Calculations on the complex-formation equilibrium Ga(C₆H₄O₂)(H₂O)₄⁺ + C₆H₄O₂²⁻ = Ga(C₆H₄O₂)₂(H₂O)⁻ + 3 H₂O in aqueous medium (ligand, in any protonation state: catecholate) with PBE0-D3(BJ)/SMD//B3LYP-D4 with 12 explicit outer waters (remark: the same calculation in ωB97M-V/SMD missed its lab check; the method's mean absolute error on like measurements is 2.2 log units) yield a log K for binding at 25 °C of 19.1.

With ωB97M-V/SMD//B3LYP-D4 with 12 explicit outer waters, we obtain for the formation of [Cr(NH₂OH)(H₂O)₅]³⁺ from [Cr(H₂O)₆]³⁺ and NH₂OH in water with loss of H₂O (ligand, in any protonation state: hydroxylamine) (remark: this method missed its lab check; the method's mean absolute error on like measurements is 1.8 log units) a log K for binding at 25 °C of 5.0 and a ΔG°_rxn(25 °C) of -28.5 kJ/mol.

With ωB97M-V/SMD//B3LYP-D4 with no outer waters, we obtain for aqueous complex formation ([Sr(H₂O)₉]^2+ + HPO₄^2- = [Sr(HPO₄)(H₂O)₇] + 2 H₂O) (ligand, in any protonation state: phosphate) (remark: this method missed its lab check; the method's mean absolute error on like measurements is 8.1 log units) a log K for binding at 25 °C of 7.7 and a ΔG°_rxn(25 °C) of -44.0 kJ/mol.

Calculations on the complexation equilibrium [CrCl(H₂O)₅]²⁺ + Cl⁻ ⇌ [CrCl₂(H₂O)₄]⁺ + H₂O in water with ωB97M-V/SMD//B3LYP-D4 with no outer waters (remark: this method missed its lab check; the method's mean absolute error on like measurements is 8.1 log units) yield a log K for binding at 25 °C of 10.1 and a ΔG°_rxn(25 °C) of -57.6 kJ/mol.

Calculations on the conversion of aqueous [Co(H₂O)₆]²⁺ to [Co(C₂H₃N₄)(H₂O)₅]⁺ by uptake of C₂H₃N₄⁻ and loss of H₂O (ligand, in any protonation state: 3-amino-1,2,4-triazole) with LC-ωPBE-D3(BJ)/SMD//B3LYP-D4 with no outer waters (remark: the same calculation in ωB97M-V/SMD missed its lab check; the method's mean absolute error on like measurements is 8.8 log units) yield a log K for binding at 25 °C of 11.2.

Calculations on the aqueous equilibrium [Fe(H2O)6]³⁺ + C10H12N2O8⁴⁻ ⇌ [Fe(C10H12N2O8)(H2O)]⁻ + 5 H2O (ligand, in any protonation state: ethylenediaminetetraacetate) with PBE0-D3(BJ)/SMD//B3LYP-D4 with no outer waters (remark: the same calculation in ωB97M-V/SMD missed its lab check; the method's mean absolute error on like measurements is 8.8 log units; a ligand is largely a radical, so the oxidation state is only formal) yield a log K for binding at 25 °C of 72.6.

Calculations on the aqueous equilibrium [Cu(H2O)6]²⁺ + C5H7O2⁻ ⇌ [Cu(C5H7O2)(H2O)4]⁺ + 2 H2O (ligand, in any protonation state: acetylacetonate) with ωB97M-V/SMD//B3LYP-D4 with 12 explicit outer waters (remark: this method missed its lab check; the method's mean absolute error on like measurements is 1.8 log units) yield a log K for binding at 25 °C of 11.8 and a ΔG°_rxn(25 °C) of -67.6 kJ/mol.

With LC-ωPBE-D3(BJ)/SMD//B3LYP-D4 with no outer waters, we obtain for the aqueous equilibrium [Co(NH3)3(H2O)3]³⁺ + NH3 ⇌ [Co(NH3)4(H2O)2]³⁺ + H2O (remark: the same calculation in ωB97M-V/SMD missed its lab check; the method's mean absolute error on like measurements is 8.8 log units; a species may have a lower form) a log K for binding at 25 °C of 10.0.

Calculations on the aqueous equilibrium [GeCl4] + Cl⁻ + H2O ⇌ [GeCl5(H2O)]⁻ with LC-ωPBE-D3(BJ)/SMD//B3LYP-D4 with no outer waters (remark: the same calculation in ωB97M-V/SMD missed its lab check; the method's mean absolute error on like measurements is 8.8 log units) yield a log K for binding at 25 °C of -1.4.

Calculations on Cl⁻ coordination to aqueous [InCl₃(H₂O)₃] forming [InCl₄(H₂O)₂]⁻ with loss of H₂O with LC-ωPBE-D3(BJ)/SMD//B3LYP-D4 with no outer waters (remark: the same calculation in ωB97M-V/SMD missed its lab check; the method's mean absolute error on like measurements is 8.8 log units) yield a log K for binding at 25 °C of 8.3.

With ωB97M-V/SMD//B3LYP-D4 with 12 explicit outer waters, we obtain for the complexation reaction [Ru(H₂O)₆]³⁺ + C₄H₅NO₄²⁻ = [Ru(C₄H₅NO₄)(H₂O)₃]⁺ + 3 H₂O in water (ligand, in any protonation state: iminodiacetate) (remark: this method missed its lab check; the method's mean absolute error on like measurements is 1.8 log units; a structure keeps a stray imaginary mode) a log K for binding at 25 °C of 23.8 and a ΔG°_rxn(25 °C) of -135.8 kJ/mol.

With r²SCAN-D4/SMD//B3LYP-D4 with no outer waters, we obtain for the complexation reaction [Ru(H₂O)₆]³⁺ + C₃H₅NO₂S²⁻ = [Ru(C₃H₅NO₂S)(H₂O)₃]⁺ + 3 H₂O in water (ligand, in any protonation state: L-cysteinate) (remark: the same calculation in ωB97M-V/SMD missed its lab check; the method's mean absolute error on like measurements is 8.8 log units) a log K for binding at 25 °C of 65.1.

With LC-ωPBE-D3(BJ)/SMD//B3LYP-D4 with no outer waters, we obtain for the reaction [Fe(H₂O)₆]²⁺ + C₃H₄N₂ ⇌ [Fe(C₃H₄N₂)(H₂O)₅]²⁺ + H₂O in aqueous solution (ligand, in any protonation state: pyrazole) (remark: the same calculation in ωB97M-V/SMD missed its lab check; the method's mean absolute error on like measurements is 8.8 log units) a log K for binding at 25 °C of 2.5.

Calculations on the aqueous equilibrium [Cu(H2O)6]²⁺ + C7H3NO4²⁻ ⇌ [Cu(C7H3NO4)(H2O)2] + 4 H2O (ligand, in any protonation state: dipicolinate) with ωB97M-V/SMD//B3LYP-D4 with no outer waters (remark: this method missed its lab check; the method's mean absolute error on like measurements is 8.1 log units) yield a log K for binding at 25 °C of 24.9 and a ΔG°_rxn(25 °C) of -142.2 kJ/mol.

With ωB97M-V/SMD//B3LYP-D4 with no outer waters, we obtain for the displacement of H₂O from [VOF₃(H₂O)]⁻ by F⁻ to form [VOF₄]²⁻ in water (remark: this method missed its lab check; the method's mean absolute error on like measurements is 8.1 log units) a log K for binding at 25 °C of 11.5 and a ΔG°_rxn(25 °C) of -65.5 kJ/mol.

With LC-ωPBE-D3(BJ)/SMD//B3LYP-D4 with no outer waters, we obtain for aqueous complex formation ([Ba(H₂O)₉]^2+ + C₆H₄O₂^2- = [Ba(C₆H₄O₂)(H₂O)₈] + H₂O) (ligand, in any protonation state: catecholate) (remark: the same calculation in ωB97M-V/SMD missed its lab check; the method's mean absolute error on like measurements is 8.8 log units) a log K for binding at 25 °C of 11.4.

With LC-ωPBE-D3(BJ)/SMD//B3LYP-D4 with no outer waters, we obtain for the conversion of aqueous [Ba(H₂O)₉]²⁺ to [Ba(NO₃)(H₂O)₈]⁺ by uptake of NO₃⁻ and loss of H₂O (ligand, in any protonation state: nitrate) (remark: the same calculation in ωB97M-V/SMD missed its lab check; the method's mean absolute error on like measurements is 8.8 log units) a log K for binding at 25 °C of -1.1.

Calculations on the aqueous equilibrium [Ag(H2O)5]⁺ + S2O3²⁻ ⇌ [Ag(S2O3)(H2O)]⁻ + 4 H2O (ligand, in any protonation state: thiosulfate) with DLPNO-CCSD(T)/CBS//B3LYP-D4 plus ωB97M-V/SMD solvation with no outer waters (remark: the same calculation in ωB97M-V/SMD missed its lab check; the method's mean absolute error on like measurements is 9.5 log units; a structure keeps a stray imaginary mode) yield a log K for binding at 25 °C of 20.4.

With r²SCAN-D4/SMD//B3LYP-D4 with no outer waters, we obtain for the aqueous equilibrium [HfCl2(H2O)5]²⁺ + Cl⁻ ⇌ [HfCl3(H2O)5]⁺ (remark: the same calculation in ωB97M-V/SMD missed its lab check; the method's mean absolute error on like measurements is 8.8 log units) a log K for binding at 25 °C of 7.4.

With ωB97M-V/C-PCM//B3LYP-D4 with no outer waters, we obtain for the aqueous equilibrium [Ag(NH2OH)(H2O)3]⁺ + NH2OH ⇌ [Ag(NH2OH)2(H2O)]⁺ + 2 H2O (ligand, in any protonation state: hydroxylamine) (remark: the same calculation in ωB97M-V/SMD missed its lab check) a log K for binding at 25 °C of 1.6.

Calculations on the aqueous equilibrium [Pd(H2O)4]²⁺ + SO4²⁻ ⇌ [Pd(SO4)(H2O)3] + H2O (ligand, in any protonation state: sulfate) with PBE0-D3(BJ)/SMD//B3LYP-D4 with no outer waters (remark: the same calculation in ωB97M-V/SMD missed its lab check; the method's mean absolute error on like measurements is 8.8 log units) yield a log K for binding at 25 °C of 17.0.

With ωB97M-V/SMD//B3LYP-D4 with 12 explicit outer waters, we obtain for the aqueous equilibrium [TiF6]²⁻ + F⁻ ⇌ [TiF7]³⁻ (remark: this method missed its lab check; the method's mean absolute error on like measurements is 1.8 log units; a species often fell apart among outer waters) a log K for binding at 25 °C of -13.4 and a ΔG°_rxn(25 °C) of 76.7 kJ/mol.

Calculations on the aqueous equilibrium [Zn(H2O)6]²⁺ + C2H3O3⁻ ⇌ [Zn(C2H3O3)(H2O)4]⁺ + 2 H2O (ligand, in any protonation state: glycolate) with PBE0-D3(BJ)/SMD//B3LYP-D4 with no outer waters (remark: the same calculation in ωB97M-V/SMD missed its lab check; the method's mean absolute error on like measurements is 8.8 log units) yield a log K for binding at 25 °C of 5.4.

Calculations on the conversion of aqueous [Ni(H₂O)₆]²⁺ to [Ni(CHO₂)(H₂O)₅]⁺ by uptake of CHO₂⁻ and loss of H₂O (ligand, in any protonation state: formate) with ωB97M-V/SMD//B3LYP-D4 with no outer waters (remark: this method missed its lab check; the method's mean absolute error on like measurements is 8.1 log units) yield a log K for binding at 25 °C of 7.1 and a ΔG°_rxn(25 °C) of -40.6 kJ/mol.